DFT results

Within r²SCAN+rVV10, trigonal K3HBr2 [P-3m1, no. 164] is found to have a calculated Eg of 4.00 eV.

Within HSE06, monoclinic ZnSnP4O12 [C2/c, no. 15] is found to have a calculated Eg of 4.92 eV.

Within HSE06, monoclinic La6CTe5 [C2/m, no. 12] is found to have a calculated Eg of 0.00 eV.

rhombohedral FrFe(SeO4)2 [R-3, no. 148] was studied in r²SCAN+U, where its calculated Eg equals 2.88 eV.

Sr3CoPtO6 [C2/c] was studied in HSE06, where its calculated Eg equals 4.06 eV.

Within HSE06, triclinic KPbFe2Cl8 [P1, no. 1] is found to have a calculated Eg of 1.85 eV.

rhombohedral Ca3GeN3 [R-3, no. 148] was studied in GW (G₀W₀@r²SCAN), where its calculated Eg equals 1.53 eV.

Within r²SCAN, Hf2Pt3Zn [P4mm] is found to have a calculated Eg of 0.00 eV.

Within HSE06, orthorhombic SmAuAs2 [Cmce, no. 64] (remark: 4f levels left out) is found to have a calculated Eg of 0.00 eV.

Within r²SCAN+rVV10, monoclinic PdPaI6 [C2/m, no. 12] is found to have a calculated Eg of 0.44 eV.

Within HSE06, cubic AlMoF6 [Fm-3m, no. 225] is found to have a calculated Eg of 4.51 eV.

Within HSE06, orthorhombic KGdThTe6 [Amm2, no. 38] is found to have a calculated Eg of 0.39 eV.

Within r²SCAN, monoclinic Sc8Al2Sn [C2/m, no. 12] is found to have a calculated Eg of 0.00 eV.

triclinic C12H16Cl2CuN4O2 [P-1, no. 2] was studied in HSE06, where its calculated Eg equals 3.36 eV.

Within r²SCAN+U, Rb2FeIF6 [I4/mmm] is found to have a calculated Eg of 2.15 eV.

Within HSE06, orthorhombic BaGeSi [Pmmm, no. 47] is found to have a calculated Eg of 0.00 eV.